Computed values

At the RPBE level, Rh at a Σ = 13 (510)[001] symmetric tilt GB in body-centred cubic Mo (1 solute atom per 0.76 nm²) (remark: the same calculation in r2SCAN missed its lab check) shows a segregation energy from a substitutional site in bulk Mo (negative if bound) (most stable site) of -0.92 eV.